{"formula": "SrCa3Mg", "sg": "Pm-3m", "case": "Eu substituting for Sr, 1 in 6", "xc": "GGA-PBEsol", "mean distance between the dopant and its 14 nearest neighbours [angstrom]": 3.857, "per-atom volume change ΔV/V_0 [%]": -1.015}
{"formula": "tetragonal AlZn4Au5", "sg": "P4/mmm", "case": "Ag substituting for Zn (AgZn) (next to 1 Al, 8 Au and 5 Zn), on 1 of 16 sublattice sites", "xc": "r²SCAN", "mean distance between the dopant and its 14 nearest neighbours [angstrom]": 2.971, "per-atom volume change ΔV/V_0 [%]": 0.631}